{"formula": "NaLiTiTeO6", "sg": "#146", "xc": "DFT (PBEsol)", "enthalpy of mixing ΔH_mix from the R3 end members Na2TiTeO6 and Li2TiTeO6 [meV per atom]": 4.972}